Calculated properties

We ran r2SCAN+rVV10//rev-vdW-DF2 on the step CH2CH* → CH2* + CH* on the (001) surface of η2-CuAl (b < c < a) with Al/Cu termination (remark: the same calculation in rev-vdW-DF2 missed its lab check) and found that its activation energy from the adsorbed reactant is 1.49 eV.
When the reaction O-Mn(C5H5)* + H2S → O-Mn(SH)* + CpH (co-reactant's ligand exchange; following O-H* + MnCp2 → O-Mn(C5H5)* + CpH; the grafted Mn is bonded to one O and one OH of the surface) on α-cristobalite SiO2(101) with 4.9 Q3 silanols (single Si-OH) per nm² (1.63 nm² surface cell) is calculated with rev-vdW-DF2//r2SCAN+rVV10 (remark: not checked against measurements; the reference surface isn't in its lowest form; the reference surface relaxed to a lower form), the adsorption energy before reaction (negative if bound) is -0.45 eV, the reaction energy with both reactants and products at infinite separation is -0.14 eV, the energy of the adsorbed products relative to the separated reactants, before desorption is -0.87 eV and the product desorption energy is 0.73 eV.
We ran B2GP-PLYP-D3(BJ)//ωB97X-D3(BJ) on SiCl3⁻ formation by dissociative electron attachment to gas-phase SiCl3(hmds), with neutral hmds as co-fragment (hmds: bis(trimethylsilyl)amido) (remark: not checked against measurements) and found that its reaction threshold energy from thermochemistry at 0 K is 2.07 eV.
When the reaction Ru(cymene)(chd)* → Ru(cyclo[CH2CHCHCHCHCH])(cymene)* + H* on Ru(10-15) precovered with 0.6 cymene per nm² (1.69 nm² cell, chd: 1,3-cyclohexadiene, cymene: p-cymene) is calculated with harmonic transition-state theory on r2SCAN+rVV10//rev-vdW-DF2 (remark: the same calculation in rev-vdW-DF2 missed its lab check on clean surfaces' barriers; an adsorbate's ring lies on the surface, and has nearly left its metal; it may split as it lands; the barrier may be far too high, as the path may not begin at the reactant's lowest pose; the layer rearranges into a higher form than its reference, and a lower one may exist; the search may have missed a lower arrangement of the layer; may be too fast, as any rise to the separated fragments isn't counted), the log₁₀ of the forward rate constant kf (s⁻¹) at 200 °C is 8.0, the log₁₀ of the forward rate constant kf (s⁻¹) at 300 °C is 9.0 and the log₁₀ of the forward rate constant kf (s⁻¹) at 400 °C is 9.6.
We ran HSE06 on Zr_Si near the o-Hf0.5Zr0.5O2(100)/a-SiO2 interface (2.0 Å deep in the a-SiO2 layer measured from interface 1, bonded to 4 O) (remark: one site in one model; shallow levels aren't counted) and found that its stable charge across the gap of orthorhombic Hf0.5Zr0.5O2 is 0.00 e.
We ran r2SCAN+rVV10 on rev-vdW-DF2 geometries on an ordered monolayer of the phosphonic acid C4H11O3P (R-PO(OH)2 → RPO3* + H2, R = butyl) on bare Rh(111) (4.6 molecules per nm², 2 per cell) (remark: this kind of calculation missed its lab check; such changes were mostly too negative) and found that its work function shift relative to the uncoated surface is -0.95 eV.
We ran HSE06-D3(BJ)//r2SCAN+rVV10 on the reaction Sc(OCH3)* + F* + Si(CH3)3(OCH3)(g) → Sc(OCH3)2* + SiF(CH3)3(g) at a top Sc atom (originally bonded to 6 F) on ScF3(100) at its sixfold site (1.62 nm² cell) (remark: not checked against measurements) and found that its ligand-uptake reaction energy is -0.04 eV.
When an isolated Pd adatom at the A-type step (square microfacet) of Re(0001) is calculated with r2SCAN+rVV10, the d(Re)_min at the bottom of the step is 2.65 Å, the Bader charge at the step's foot is -0.36 e and the absolute Hirshfeld spin magnetic moment at the base of the step is 0.00 μ_B.
When Ir migration by the vacancy mechanism in WC in P-6m2 (on W's site, paired with a vacancy of W, rich limits set by the pure elements or spontaneous vacancies, ignoring other compounds) is calculated with optB86b-vdW on r2SCAN geometries (remark: the same calculation in r2SCAN missed its lab check; diffusion in real samples may be far faster), the activation energy for diffusion including vacancy formation in the tungsten-rich limit is 10.08 eV and the activation energy for diffusion including vacancy formation in the carbon-rich limit is 9.59 eV.
We ran TASK on the C_Si defect near the polar-face SiO2/4H-SiC interface (2.1 Å from the Si-face 4H-SiC (0001) interface (interface 1) into the amorphous SiO2, bonded to 4 O) (remark: one site in one model; one charge is only metastable; includes a wider rearrangement of the stack; the same calculation in HSE06 missed its lab check) and found that its Fermi level above the 4H-SiC VBM at which charge states +1 and 0 have equal formation energy is -1.87 eV.
When gaseous Co(OAc)3 (name: tris(acetato)cobalt) is calculated with G0W0@ωB97X-D3(BJ)//ωB97X-D3(BJ) (remark: not checked against measurements), the electron binding energy of occupied level 1, numbered downward from the highest with degenerate levels taken together is 10.3 eV, the electron binding energy of occupied level 2, numbered downward from the highest with degenerate levels taken together is 10.7 eV, the electron binding energy of occupied level 3, numbered downward from the highest with degenerate levels taken together is 11.0 eV, the electron binding energy of occupied level 4, numbered downward from the highest with degenerate levels taken together is 11.3 eV, the electron binding energy of occupied level 5, numbered downward from the highest with degenerate levels taken together is 11.3 eV and the electron binding energy of occupied level 6, numbered downward from the highest with degenerate levels taken together is 12.0 eV.
We ran RPBE on rescaled r2SCAN geometries on a freestanding NW (wire axis ∥ [100], D = 1.15 nm) of Al3Hf in I4/mmm (D022, Al18Hf6 per repeat unit (24 atoms), T = 300 K, conduction along the nanowire axis) (remark: not checked against measurements; partly reconstructed from the ideal cut) and found that its G_ball is 5.28 G₀, its ballistic conductance per unit cross-sectional area is 0.383 ×10¹⁵ S/m², its specific ballistic conductance (G/A) divided by its bulk value is 0.751 and its conductivity normalised by its bulk value at the same constant τ is 0.277.
When the aqueous conversion of [Y(C6H4O2)(OH)(H2O)5] (dodecahedral, singlet, ligand bound by 2 phenolic O) to [Y(C6H4O2)(OH)(H2O)4] (pentagonal bipyramidal, singlet, ligand bound by 2 phenolic O) (balanced by liquid water; ligand, in any protonation state: catecholate) is calculated with ωB97M-V/SMD//B3LYP-D4 with 12 explicit outer waters and a learned potential's vibrations (remark: not checked against measurements; unsure by about 10 kJ/mol), the standard Gibbs free energy change at 25 °C is 6.0 kJ/mol.
We ran r2SCAN on a Zn atom (bonded to 4 O; 3.43 Å from the defect) at an O vacancy holding one H (charge -1; as H on metal; the missing O was bonded to 2 In and 2 Zn; nearest metals Zn at 1.8 Å, In at 2.3 Å, In at 2.4 Å, Zn at 2.7 Å and Zn at 3.6 Å) in a-InZnO (In:Zn = 1:5) (remark: such values missed their lab check; a learned potential made the glass; it may ionize in a larger cell; metals trap two of the electrons, and in HSE06 such forms are almost never as stable as charge +1) and found that its ⁶⁷Zn quadrupole coupling C_Q (eQV_zz/h) is 13.9 MHz and its electric-field-gradient (EFG) asymmetry η is 0.29.
When an O atom (bonded to 1 Ga and 2 Zn; 3.39 Å from the defect) at interstitial H (charge -1; as H on metal; nearest metals Zn at 1.7 Å, Zn at 1.8 Å, Zn at 1.9 Å, Zn at 2.6 Å and Zn at 3.3 Å) in a-GaZnO (Ga:Zn = 1:2) is calculated with LAK on r2SCAN geometries (remark: such values missed their lab check; a learned potential made the glass; usually not the lowest form at this charge), the NQCC C_Q for ¹⁷O is 3.76 MHz.
We ran r2SCAN on InAlP2 (P-4m2) doped with silicon to 6.8×10²⁰ cm⁻³ (6.25% of the indium sites) (atomically ordered alloy, neutral dopants on a regular lattice, r2SCAN cell of the dopant-free crystal) (remark: not checked against measurements) and found that its spin-orbit-induced change in the band-filling energy EF − Ec of the undoped host at equivalent rigid-band electron doping is 0.024 eV.
When the reaction EtCpH* → (EtCp)* + H* on Ni/Si-terminated NiSi(111) precovered with 1.9 (EtCp) per nm² (1.54 nm² cell, EtCpH: 1-ethylcyclopentadiene) is calculated with rev-vdW-DF2, the stretched C-H bond length in the TS geometry (bond breaking) is 1.43 Å, the magnitude of the TS imaginary frequency with the slab atoms held fixed is 633 cm^-1, the Bader charge on the adsorbate in the transition state (net) is -1.62 e and the ZPE difference between transition state and initial state is -0.17 eV.
When the reaction N2O* → N2* + O* on Ir(111) precovered with 2.5 Me-amd per nm² (1.61 nm² cell, Me-amd: N,N'-dimethylacetamidinate) is calculated with rev-vdW-DF2 (remark: not checked against measurements), the reaction energy with each species adsorbed separately is -1.85 eV.
When a Si DB (three Si back bonds) with the DB atom replaced by N near the Si2N2O/Si(001) interface (depth in Si = 1.0 Å, relative to interface 2) is calculated with r2SCAN (remark: one site in one model; one charge is only metastable; the same calculation in HSE06 missed its lab check), the ε(0/-1) − E_VBM, Si is 0.86 eV and the ε(-1/-2) − E_VBM, Si is 1.19 eV.
We ran r2SCAN+rVV10 on a polar o-phase (Pca21) HfO2 (111) film with 6 layers of metal ions and vacuum on both sides (polar axis c, with 1 × (OH⁻ added on the positive face and H⁺ added on the negative face), doped with 1 Ti for Hf per 45 Å² cell, dopants in the outermost cation layer at the polarization's negative face) (remark: not checked against measurements) and found that its mean effective co-ordination number of titanium is 5.3, its avg. bond length (Ti) is 1.976 Å, its average q_Bader(Ti) is 2.31 e and its average change in bond vectors far from the dopants is 0.00 Å.
When a nitrogen interstitial adjacent to a boron dopant on an aluminum site in AlN (charge 0, spin 1/2, about Cs symmetry, nucleus: N with 1 N at 1.36 Å and 3 Al at 1.88 to 1.94 Å, 1.36 Å from the atom with the most spin) is calculated with HSE06, the ¹⁴N isotropic hyperfine coupling constant is 5.07 MHz, the axial part b of the ¹⁴N hyperfine interaction (A∥ = a_iso + 2b) is 13.5 MHz, the quadrupolar coupling constant CQ for nitrogen-14 is -3.57 MHz, the EFG asymmetry (Vxx − Vyy)/Vzz is 0.84, the ∫(ρ↑ − ρ↓) dV over the atom's Voronoi cell is 0.242 electrons and the PAW-sphere s spin population of the atom is 0.005 electrons.
We ran r2SCAN+rVV10 with HSE06 band edges on a titanium interstitial in CdTe (remark: a lower state may be missing; such peaks were too low in GaN) and found that its peak emission energy Eem for hole capture at charge +1 (if radiative) is 0.80 eV.
When V_Si near the Al2O3/Si(001) interface (4.6 Å into the Si from interface 2, the lower (001) face of Si against Al2O3, at a site bonded to 4 Si) is calculated with HSE06 (remark: one site in one model), the total spin magnetization in charge state -3 is 1 μ_B, the closest Si–Si distance across the vacancy at charge -3 is 2.60 Å and the largest Hirshfeld atomic magnetic moment, on Si, in charge state -3 is 0.10 μ_B.
When a beryllium interstitial adjacent to a manganese dopant on a gallium site in GaN (charge +1, spin 5/2, about Cs symmetry, nucleus: Mn with 4 N at 1.97 to 2.18 Å and 1 Be at 2.28 Å, part of the defect and with the most spin) is calculated with DD-PBE0 on HSE06 geometries (remark: transition-metal guests' couplings missed their lab check; the orbital term is left out, and may be large), the isotropic hyperfine constant a of ⁵⁵Mn is -50.3 MHz and the axial hyperfine constant b(⁵⁵Mn) (A∥ = A_iso + 2b) is -1.93 MHz.
We ran r2SCAN+rVV10 on rescaled r2SCAN geometries on Cl trapped at a vacancy of C in HfC in Fm-3m (Cl next to 6 Hf, including the vacancy's formation, Cl taken from Cl2 gas, removed C referred to the pure element) (remark: not checked against measurements) and found that its heat of solution without zero-point correction is 0.16 eV and its impurity solution energy after r2SCAN zero-point correction is 0.20 eV.
When aqueous [Ag(C3H3N2)2]⁻ (linear, singlet, ligand bound by 2 ring N; ligand, in any protonation state: pyrazole) is calculated with B3LYP-D4/C-PCM with no outer waters, the ZPE correction is 312.4 kJ/mol and the co-ordination number of the silver centre is 2.
When the reactant complex of the gas-phase protolysis Ta(NH2)3F2 + NH3 → Ta(NH2)4F + HF (singlet) is calculated with PBE0-D3(BJ)//ωB97X-D3(BJ) (remark: not checked against measurements), the relative enthalpy at 298 K (vs. separated reactants) is -60.2 kJ/mol.
When the band of the antisymmetric Ti-N stretch of N bonded to Mo and five Ti (mixed with the N-Mo stretch of Mo bonded to Cl, N and two O; the higher in wavenumber of 2 such; one mode per cell) at the reacting site after the step MoO2Cl2 → MoO2Cl* + Cl* on bare TiN(100) (1.2 nm² cell) is calculated with PBEsol (remark: the product may have lower forms), the average bond length for the stretching mode is 2.097 Å.
We ran PBEsol on H-decorated Σ5 (310)[001] symmetric tilt GB in face-centred cubic Al (number of solute atoms per unit GB area = 0.99 nm⁻²) (remark: the same calculation in r2SCAN missed its lab check) and found that its minimum segregation energy over all sites, relative to the most stable bulk Al site (negative if bound) is -0.27 eV.
We ran r2SCAN + T-matrix on an iron dopant on a gallium site in β-Ga2O3 in C2/m (octahedrally coordinated Ga site, +1 charge state, spin with 2 unpaired electrons) (remark: not checked against measurements; the defect's scattering is probably a little low; a charged defect's resonance can depend on the cell's size; leaves out scattering by the defect's spin or reorientation; the change in the bonds probably reaches beyond the atoms calculated) and found that its lowest-lying phonon scattering resonance frequency, phase-shift derived, sharp or broad is 5.1 THz.
We ran DD-r2SCAN on a copper dopant on a zirconium site in m-ZrO2 (spin state with total moment 0 μB for defect charge -1 and 1 μB for defect charge -2) (remark: the spin is unsure) and found that its total mass-weighted distortion ΔQ (-1/-2) is 2.09 amu^½ Å and its maximum atomic displacement between charge states -1 and -2 is 0.16 Å.
We ran r2SCAN+rVV10//rev-vdW-DF2 on the reaction Zr(cyclo[C(CH2)CHCHCHCH])(MeCp)* → Zr(MeCp)* + cyclo[C(CH2)CHCHCHCH]* on Al-terminated D023-ZrAl3(110) (remark: this method puts whole depositions too far uphill) and found that its reaction energy with each species adsorbed separately is -0.55 eV.